First-principles data

Within PBEsol, Ti$_3$Fe$_2$Al (P4/mmm) is found to have a near-Fermi-level density of states (DOS, window half-width ≈ 0.2 eV) of 0.732 states/eV per atom.